When the (010) surface of Ca16CuSi7O32 [P1] is calculated with r²SCAN, the surface energy per unit area is 0.95 J m-2.
We ran r²SCAN on a (110)-oriented surface of orthorhombic InN2Y [Pna21, orthorhombic] and found that its surface energy per unit area is 1.42 J m-2.